Computed values

Calculations on RbPuSnCl6 [#149] with r2SCAN+rVV10 yield an energy offset ΔE to the next same-spin valence band of 0.23 eV and a magnitude of the VBM offset between spin channels of 1.15 eV.